When gaseous MgF(NH2) (name: amidofluoromagnesium) is calculated with ωB97M-V without VV10//ωB97X-D3(BJ) (remark: not checked against measurements), the static isotropic electronic polarizability α_iso is 4.61 Å³.
We ran ωB97M-V without VV10//ωB97X-D3(BJ) on gaseous dmp (name: 3-dimethylaminopropyl radical) (remark: not checked against measurements) and found that its static isotropic electronic polarizability α_iso is 11.2 Å³.
When gaseous GeH3(NHtBu) (name: (tert-butylamino)germane) is calculated with ωB97M-V without VV10//ωB97X-D3(BJ) (remark: not checked against measurements), the static isotropic electronic polarizability α_iso is 13.6 Å³.
When gaseous GaO (name: gallium monoxide) is calculated with ωB97M-V without VV10//ωB97X-D3(BJ) (remark: not checked against measurements), the static isotropic electronic polarizability α_iso is 6.15 Å³.
When gaseous ClO (name: chlorine monoxide) is calculated with ωB97M-V without VV10//ωB97X-D3(BJ) (remark: not checked against measurements), the static isotropic electronic polarizability α_iso is 3.08 Å³.
When gaseous Ir(hfac)(CO)2 (name: dicarbonyl(hexafluoroacetylacetonato)iridium) is calculated with ωB97M-V without VV10//ωB97X-D3(BJ) (remark: not checked against measurements), the static isotropic electronic polarizability α_iso is 21.0 Å³.
We ran ωB97M-V without VV10//ωB97X-D3(BJ) on gaseous MoOBr4 (name: tetrabromooxomolybdenum) (remark: not checked against measurements) and found that its static isotropic electronic polarizability α_iso is 21.5 Å³.
We ran ωB97M-V without VV10//ωB97X-D3(BJ) on gaseous GaMe(OAc) (name: (acetato)(methyl)gallium) (remark: not checked against measurements) and found that its static isotropic electronic polarizability α_iso is 11.5 Å³.
When gaseous Mo(NtBu)(OH) (name: (tert-butylimido)(hydroxo)molybdenum) is calculated with ωB97M-V without VV10//ωB97X-D3(BJ) (remark: not checked against measurements), the static isotropic electronic polarizability α_iso is 17.0 Å³.
We ran ωB97M-V without VV10//ωB97X-D3(BJ) on gaseous Ru(NH3) (name: ammineruthenium) (remark: not checked against measurements; a ground state's spin is unsure) and found that its static isotropic electronic polarizability α_iso is 16.2 Å³.
We ran ωB97M-V without VV10//ωB97X-D3(BJ) on gaseous Fe(C4H6)(CO)3 (name: (butadiene)tricarbonyliron) (remark: not checked against measurements) and found that its static isotropic electronic polarizability α_iso is 17.4 Å³.
We ran ωB97M-V without VV10//ωB97X-D3(BJ) on gaseous InBr3(NCMe) (name: (acetonitrile)tribromoindium) (remark: not checked against measurements) and found that its static isotropic electronic polarizability α_iso is 19.8 Å³.
When gaseous CrF2 (name: chromium difluoride) is calculated with ωB97M-V without VV10//ωB97X-D3(BJ) (remark: not checked against measurements), the static isotropic electronic polarizability α_iso is 4.49 Å³.
We ran ωB97M-V without VV10//ωB97X-D3(BJ) on gaseous Nb(OMe)3 (name: trimethoxoniobium) (remark: not checked against measurements) and found that its static isotropic electronic polarizability α_iso is 17.0 Å³.
When gaseous SeF2 (name: selenium difluoride) is calculated with ωB97M-V without VV10//ωB97X-D3(BJ) (remark: not checked against measurements), the static isotropic electronic polarizability α_iso is 4.31 Å³.
We ran ωB97M-V without VV10//ωB97X-D3(BJ) on gaseous Ag(PF3) (name: (trifluorophosphine)silver) (remark: not checked against measurements) and found that its static isotropic electronic polarizability α_iso is 13.6 Å³.
We ran ωB97M-V without VV10//ωB97X-D3(BJ) on gaseous AuCl2 (name: gold dichloride) (remark: not checked against measurements) and found that its static isotropic electronic polarizability α_iso is 13.6 Å³.
When gaseous Ti(OMe)3 (name: trimethoxotitanium) is calculated with ωB97M-V without VV10//ωB97X-D3(BJ) (remark: not checked against measurements), the static isotropic electronic polarizability α_iso is 13.9 Å³.
We ran ωB97M-V without VV10//ωB97X-D3(BJ) on gaseous NiCl2(AsH3) (name: (arsine)dichloronickel) (remark: not checked against measurements) and found that its static isotropic electronic polarizability α_iso is 13.3 Å³.
When gaseous BOBr (name: bromooxoboron) is calculated with ωB97M-V without VV10//ωB97X-D3(BJ) (remark: not checked against measurements), the static isotropic electronic polarizability α_iso is 5.31 Å³.